| Crystal | Symmetry | System | Method | Remark | Result |
|---|---|---|---|---|---|
| fluorinated (110) surface of rutile SnO2 bearing 9.3 F atoms per nm² | - | reaction Sn* + 4 F* + SiBr4(g) → Sn vacancy + SnF3Br(g) + SiFBr3(g) at a top Sn atom (originally bonded to 5 O and 1 F), 1.29 nm² supercell | ωB97M-V//r²SCAN+rVV10 | r2SCAN+rVV10 missed its lab check on which materials etch; sensitive to the slab's thickness | energy of the overall reaction per atom removed 4.82 eV |
| amorphous In-Ga-Zn oxide (In:Ga:Zn = 10:1:1) | - | O atom (bonded to 4 In; 2.50 Å from the defect) at interstitial H (charge -1; as H on metal; nearest metals Zn at 1.8 Å, In at 1.9 Å, In at 2.9 Å, In at 3.3 Å and In at 3.4 Å) | r2SCAN meta-GGA | not checked against measurements; a learned potential made the glass; the structure isn't a minimum in HSE06; usually not the lowest form at this charge; without the cell's charged background, about 0.2 eV higher per unit of positive charge; with the core hole its sign may differ | initial-state contribution to the O 1s binding energy shift from the average over O atoms in the defect-free film -0.10 eV; initial-state contribution to the O 1s binding energy shift, referenced to the same atom with no defect present -0.21 eV |
| anatase TiO2 with 1 Er for Ti and 1 Ta for Ti in 16 formula units | - | lowest arrangement found, stress-free, space group P1, the ideal anatase cell's axes a ≤ b | DFT (PBEsol) | not checked against measurements; includes local shifts around the defects | average a-axis polar displacement of titanium atoms 0.011 Å; average b-axis polar displacement of titanium atoms 0.002 Å; mean Ti polar displacement along the c axis 0.000 Å |
| reaction Ni(CH2CHCH2)(Cp)* → Ni(CH2CHCH)(Cp)* + H* on Ni-terminated δ-Ni2Si(100) (axes b < a < c) precovered with 1.9 CH2CHCH2 per nm² | - | supercell area of 1.05 nm² | harmonic transition-state theory on optB88-vdW//rev-vdW-DF2 | the same calculation in rev-vdW-DF2 missed its lab check on clean surfaces' barriers; the layer rearranges into a higher form than its reference, and a lower one may exist; may be too fast, as any rise to the separated fragments isn't counted | decadic logarithm of the reactive sticking coefficient at 300 °C in the absence of blocking by the layer 0.0 |
| amorphous In-Ga-Zn-O (In:Ga:Zn = 1:3:6) | - | Zn atom (neighbours O at 1.86 and 1.86 Å; H at 1.58 Å; nearest metal Zn at 2.99 Å; 1.58 Å from the defect) at an O vacancy holding one H (charge +1; as H on metal; the missing O was bonded to 1 Ga and 3 Zn; nearest metals Zn at 1.7 Å, Zn at 2.1 Å, Ga at 2.7 Å, Zn at 2.7 Å and Ga at 3.5 Å) | HSE06 on r²SCAN geometries | such values missed their lab check; a learned potential made the glass | QCC C_Q for Zn-67 59.3 MHz; EFG asymmetry parameter η 0.16 |
| reaction H2O* + O* → 2 OH* on Ni/Si-terminated NiSi(111) precovered with 13.0 O per nm² | - | supercell area of 1.16 nm² | r²SCAN+rVV10//rev-vdW-DF2 | the same calculation in rev-vdW-DF2 missed its lab check on clean surfaces' barriers; the layer has a lower arrangement that the search missed; the surface itself rearranges; the layer rearranges into a lower form than its reference; may include a further rebuilding of the surface; the top lies below the separated reactants or products | change in transition-state energy from the clean surface, with both energies relative to the gas -2.36 eV |
| NO/graphene (one molecule, free-standing sheet, one C6 ring missing, 6 rim C replaced by O) | - | - | RPBE-D3(0) on r²SCAN+rVV10 geometries | r2SCAN+rVV10 missed its lab check on the few such cases measured | adsorption energy (in its physisorption well on the way in, negative if bound) -0.154 eV; adsorption energy (in its physisorption well on the way out, negative if bound) -0.084 eV |
| clean GaAs(110) under −3.0% biaxial strain | - | neutral Zn atom on Ga's site, 1.27 nm² supercell | r²SCAN+rVV10 | - | Bader charge of Zn in the top atomic layer 0.52 e; Bader charge of Zn in the first subsurface layer 0.53 e; Bader charge of Zn in the third atomic layer 0.56 e; Bader charge of Zn in layer 4 0.57 e; Zn Bader charge, sixth atomic layer 0.57 e |
| fluorine-passivated β-Ga2O3(010) with 11.6 fluorine atoms per nm² | - | ligand transfer F* + Si(CH3)3(NMe2) → NMe2* + SiF(CH3)3, which hands NMe2 to a top Ga atom (originally bonded to 3 F and 2 O), 1.37 nm² supercell | RPBE//r²SCAN+rVV10 | not checked against measurements; includes a rearrangement after desorption; the surface is metastable, as it has a lower form | reaction energy of the product desorption step -1.51 eV |
| gaseous HfCl(NMe2)3 | - | name: chlorotris(dimethylamido)hafnium | G0W0@ωB97X-D3(BJ)//ωB97X-D3(BJ) | not checked against measurements | negative of the energy of occupied level 1 relative to vacuum, counted from the highest, degenerate levels grouped 8.5 eV; negative of the energy of occupied level 2 relative to vacuum, counted from the highest, degenerate levels grouped 10.9 eV; negative of the energy of occupied level 3 relative to vacuum, counted from the highest, degenerate levels grouped 11.2 eV; negative of the energy of occupied level 4 relative to vacuum, counted from the highest, degenerate levels grouped 11.5 eV; negative of the energy of occupied level 5 relative to vacuum, counted from the highest, degenerate levels grouped 12.0 eV; negative of the energy of occupied level 6 relative to vacuum, counted from the highest, degenerate levels grouped 13.2 eV |
| third transition state in the aqueous cleavage of the Si-O bond of SiF3-OH by water (helped by H3PO4) | - | 3 further explicit waters, etchant at 1 mol/L, associative path; at this point: H transfer | B3LYP-D4/C-PCM | a structure keeps a stray imaginary mode | distance between the central Si and the leaving O 1.718 Å; imag. freq. (abs. value) 233 cm^-1 |
| La2O3 (0001) (hexagonal, hydroxylated, 10.0 OH/nm²) | - | reaction O-La(C5H5)2* + H2O → O-La(C5H5)(OH)* + CpH (co-reactant's ligand exchange; following O-H* + LaCp3 → O-La(C5H5)2* + CpH; the grafted La is bonded to one O and two OH of the surface), 1.20 nm² supercell | r²SCAN+rVV10 | the reference surface relaxed to a lower form; the surface rearranged as it relaxed | transition-state interatomic distance of the H–C bond made in the reaction 1.31 Å; transition-state interatomic distance of the La–O bond made in the reaction 2.48 Å; R(O-H) in the transition-state geometry, bond broken 1.35 Å; TS bond length r(La–C), shortest of 5 bonds broken in the reaction 3.15 Å; TS bond length r(La–C), longest of 5 bonds broken in the reaction 4.19 Å; minimum possible magnitude of the imaginary frequency at the saddle point 815 cm^-1 |
| amorphous In-Ga-Zn oxide (In:Ga:Zn = 3:2:1) | - | Zn atom (bonded to 4 O; 2.44 Å from the defect) at interstitial H (charge +1; as a hydroxyl; nearest metals Ga at 2.4 Å, Zn at 2.4 Å, Zn at 2.6 Å, In at 2.6 Å and In at 2.7 Å) | r2SCAN meta-GGA | such values missed their lab check; a learned potential made the glass; the sign means little, as η is near 1 | QCC C_Q for Zn-67 -25.5 MHz; EFG asymmetry parameter η 0.94 |
| HfSiO4 | I41/amd | La on Hf's site next to Y on Hf's site, charge 0, spin 1, about C1 symmetry, nucleus: Y with 8 O at 2.19 to 2.60 Å, part of the defect, 5.77 Å from the atom with the most spin | r²SCAN on HSE06 geometries | the defect's images may have set the spin's place | net spin within the atom's Voronoi cell -0.002 electrons |
| bare monoclinic-phase HfO2 (001) substrate | - | surface Hf atom (bonded to 6 O; 0.9 Å below the adsorbate-free surface's top heavy atom) beside intact adsorbed SiF4, surface coverage 0.95 nm⁻² | r²SCAN on r²SCAN+rVV10 geometries | the surface is metastable, as it has a lower form; at best metastable, as a reacted form is lower; a bond of the surface opens | ground-state q_Bader(Hf) 2.65 e; q_Bader(Hf) with the core hole (hole charge included) 2.79 e |
| amorphous InGaZnO4 cooled from the melt at 270 K/ps | - | O vacancy (charge +2) | r2SCAN meta-GGA | not checked against measurements; a learned potential made the glass; with the core hole its sign may differ; some sites aren't minima in HSE06; some sites include a lasting rearrangement of the glass | scatter (1σ) of the initial-state O 1s binding-energy shift among 34 sites, each averaged over the O within 4 Å of the defect, relative to the same atoms without it 0.15 eV |